Simulation summary

compound & symmetry & system & method & remark & result \\
\hline
aqueous cleavage of the Ge-S bond of Ge(OH)3-SGeH3 (a cluster model of sulfur-passivated germanium) by H2O2 (keeping its O-O bond) & - & associative attack at 1 molar etchant, with 3 more water molecules included explicitly & ωB97M-V/SMD//B3LYP-D4 & this method missed its lab check & electronic energy ΔE of the product complex referenced to the free reactants 1.1 kJ mol⁻¹ \\
zinc-blende InP & - & interstitial phosphorus (P$_{i}$), charge 0, spin 1/2, about Cs symmetry, nucleus: P with 1 P at 2.13 Å and 3 In at 2.52 to 2.62 Å, 2.13 Å from the atom with the most spin & DD-PBE0 on HSE06 geometries & - & ∫(ρ↑ − ρ↓) dV over the atom's Voronoi cell 0.194 electrons \\
molybdenite (MoS$_{2}$) & P6$_{3}$/mmc & germanium on the molybdenum site (GeMo) & r2SCAN+rVV10 with HSE06 band edges & such peaks were too low in GaN & luminescence peak if a centre of charge -2 captures a hole radiatively 0.83 eV \\
Si(110) surface with all other sites capped by H & - & band of the Si-Si stretch of SiH3 bonded to Si (mixed with the motion of the slab's own bonds; Si-Si stretch of SiH2 bonded to two Si; one mode per cell) at the reacting site before the step Si2H5* → SiH* + SiH4(g) (at two bonded surface atoms (Si-Si2H5 and Si-H)), cell area 1.3 nm² & rev-vdW-DF2 & - & mean length of the bonds involved in the stretch 2.351 Å \\
Fe & Im-3m & interstitial N, ferromagnetic, under 1 bar of N2, if no compound forms & RPBE & this method missed its lab check on heats of solution & log10 of the nitrogen solubility (atoms per host atom) at 100 °C -8.3; log10 of the nitrogen solubility (atoms per host atom) at 400 °C -6.3; log10 of the nitrogen solubility (atoms per host atom) at 800 °C -5.4 \\
Ru self-diffusion along the coincidence interface of Ru(0001) with Ti(0001) & - & matched at 16:13 surface cells, rotated by 13.9°, Ti strained by 2.2% and 2.2% & DFT-r2SCAN & this method missed its lab check; an idealized interface; metastable, as the host can rebuild around the defect & sum of migration energy along [2$\bar{1}$$\bar{1}$0] and any defect formation energy 0.90 eV; sum of migration energy along [01$\bar{1}$0] and any defect formation energy 0.90 eV; activation energy in the easiest direction minus the bulk value -4.37 eV \\
CoSi$_{2}$ & Fm$\bar{3}$m & tantalum interstitial (Ta$_{i}$) & optB86b-vdW on r2SCAN geometries & not checked against measurements & solution energy of Ta relative to bulk Ta 0.36 eV \\
Ta & Im$\bar{3}$m & interstitial hydrogen diffusion, 1 × 10⁵ Pa H$_{2}$, excl. tunneling, ideal dilute solution assumed with no compound forming & r2SCAN + harmonic transition-state theory & this method missed its lab check on activation energies; beyond the dilute limit, so only a formal value & base-10 logarithm of the permeability in atoms per meter per second at 100 °C 22.7; base-10 logarithm of the permeability in atoms per meter per second at 400 °C 21.1; base-10 logarithm of the permeability in atoms per meter per second at 800 °C 20.4 \\
a free-standing (011) film of 8 cation layers cut from polar orthorhombic (Pca21) ZrO2 & - & polar axis c, at -1.5% biaxial strain, bare, faces named by its polarization as cut & LDA on r2SCAN+rVV10 geometries & not checked against measurements & E$_{rel}$ of the parent bulk at equal strain (ref. unstrained bulk m-phase, P21/c) 34.3 meV per cation \\
missing O atom near the interface of amorphous SiO$_{2}$ with amorphous InGaZnO$_{4}$ & - & 1.6 Å into the amorphous SiO2 from interface 1, total charge 0, reaction: the O vacancy + H2 → 2 H on its cations & DFT-r2SCAN & one path at one site in one model; the bonds that change differ from those named; may include a change elsewhere in the stack; not checked against measurements & forward activation energy 1.68 eV; activation energy of the reverse reaction 2.08 eV; energy change of the reaction (products minus reactants) -0.40 eV \\
Si-N hydrolysis in Si(OSiH$_{3}$)(NH$_{2}$)$_{2}$-NHSiH$_{3}$ (SiON cluster model, aqueous, H$_{3}$PO$_{4}$-assisted) & - & associative attack at 1 molar etchant, with 3 more water molecules included explicitly & r2SCAN-D4/SMD//B3LYP-D4 & this method missed its lab check; probably overstates the barrier, as another protonated group would leave first; ωB97M-V's Si-N barriers are far below those from measured etch rates & Δ‡G at 25 °C (greatest increase from the reactants or any preceding local minimum, counting those off the path) 85.8 kJ mol⁻¹; decadic logarithm of the Eyring–Polanyi rate per bond in s⁻¹ at 25 °C with etchant at 1 mol dm⁻³ -2.2 \\
unimolecular decomposition of Ta(O)H$_{2}$(g) to Ta(O)H(g) and H(g) & - & - & CCSD(T)//ωB97X-D3(BJ) & not checked against measurements; some of this molecule's thresholds have a large triples correction; a ground state's spin is unsure & ΔE$_{diss}$(0 K) 3.30 eV \\
amorphous In-Ga-Zn-O (In:Ga:Zn = 1:2:1) & - & O atom (neighbours Ga at 1.84 Å (which has 4 O), Ga at 1.86 Å (4 O), Zn at 1.89 Å (4 O); 2.48 Å from the defect) at an O vacancy (charge +2; the missing O was bonded to 3 Ga; nearest metals Ga at 2.5 Å, Ga at 2.7 Å, Ga at 3.3 Å, Zn at 3.3 Å and Zn at 3.4 Å) & HSE06 on r2SCAN geometries & such values missed their lab check; a learned potential made the glass; includes a lasting rearrangement of the glass & C_Q (e²qQ/h) of ¹⁷O 5.80 MHz; EFG tensor asymmetry 0.27 \\
amorphous In-Ga mixed oxide with a molar In-to-Ga ratio of 1:5 & - & O atom (bonded to 1 In and 2 Ga; 3.43 Å from the defect) at interstitial H (charge +1; as a hydroxyl; nearest metals Ga at 2.3 Å, Ga at 2.6 Å, Ga at 2.6 Å, Ga at 2.7 Å and Ga at 2.9 Å) & DFT-r2SCAN & such values missed their lab check; a learned potential made the glass & C_Q (e²qQ/h) of ¹⁷O 5.51 MHz; EFG tensor asymmetry 0.75 \\
Ta on W's site in free-standing monolayer 2H-WSe2 & - & - & rev-vdW-DF2 & depends on the cell's size; a carrier spreads over the cell; such values missed their lab check & (0/-) acceptor level above the valence band 0.44 eV; (0/-) acceptor level below the conduction band 1.16 eV; ε(0/-1) − E$_{vac}$ -4.88 eV \\
amorphous phase of NiAl & - & generated by melt quenching & DFT-PBEsol & a learned potential made the glass & min. Al–Al NN distance 2.46 Å; separation of the closest Al–Ni pair 2.21 Å; min. Ni–Ni NN distance 2.30 Å \\